First-principles data

Au$_{2}$SiP$_{2}$ in Cmcm / DFT (PBEsol) / E$_{f}$: 0.12 eV/atom
Pt$_{3}$Au$_{2}$Cu in C2/m / PET-MAD-S 1.6 (machine-learned potential) / E$_{f}$: -0.04 eV/atom